Simulation summary

A (11$\bar{1}$) slab of monoclinic Ca$_4$WO$_7$ [P2$_1$] was studied in r2SCAN, where its surface energy equals 1.06 J/m².
SrRuO4 [I41/amd] was studied in r2SCAN, where its net moment equals 0.00 μB per atom.
TlPa3O8 [P63/mmc] was studied in r²SCAN+rVV10, where its density equals 9.51 g/cm³, its energy above competing phases equals 48 meV/atom and its cohesive energy equals 7.27 eV/atom.
Within HSE06 (on a learned potential's structures, which DFT didn't relax again where its forces were small, with any size correction from that potential's own relaxations, and in HSE06's lattice), cubic magnesium orthotellurate [Ia$\bar{3}$] (ion: Li, by: interstitial, directions: 1) is found to have a migration barrier for interstitial Li along the easiest path, by HSE06 of 0.63 eV.
Within r2SCAN, a (010) slab of monoclinic Sr$_2$As$_7$I [P2$_1$/m] is found to have a surface energy of 0.21 J/m².
orthorhombic NbCoAl [Pnma] was studied in r2SCAN, where its mean energy of a set of vacancies equals 2.71 eV.
Within r2SCAN, the H interstitial in monoclinic Ta$_5$Ni$_6$Sn$_6$ [Cm] is found to have a binding energy of one added H atom of -0.62 eV, a volume that one added H atom takes up of 1.8 Å³ and a change of the cell's net moment with one H atom added of 0.00 μB.
triclinic La$_{12}$BiMg$_3$Al$_5$Se$_{27}$ [P1] was studied in r2SCAN, where its shear modulus equals 25 GPa and its Young's modulus equals 65 GPa.
The (10-10) surface of Au5Al6O12 [P-62m] was studied in r2SCAN, where its surface energy equals 1.35 J/m².
hexagonal LaIrIn [P6$_3$/mmc] was studied in r2SCAN, where its volume equals 24.2 Å³ per atom.
Within r²SCAN+rVV10, AuRh2S4 [P-3m1] is found to have an energy of formation of -0.43 eV per atom.
tetragonal Lu$_3$Pd$_2$ [I4/mmm] was studied in r²SCAN+rVV10, where its net moment equals 0.00 μB per atom.
Within r²SCAN+rVV10, a (001) slab of tetragonal CaLaSbO [P4/nmm] is found to have a surface energy of 0.54 J/m².
Within LDA, rhombohedral Ti$_7$CdC$_6$H$_2$ [R$\bar{3}$m] is found to have a density of 5.47 g/cm³, an energy above competing phases of 59 meV/atom and a states at Fermi level of 0.22 per eV per atom.
AlZr3Si2Te3 [Pmmn] was studied in r²SCAN+rVV10, where its calculated band gap equals 0.00 eV.
tetragonal CuZn$_2$AlTe$_4$ [I$\bar{4}$2m] was studied in HSE06, where its calculated band gap equals 2.19 eV.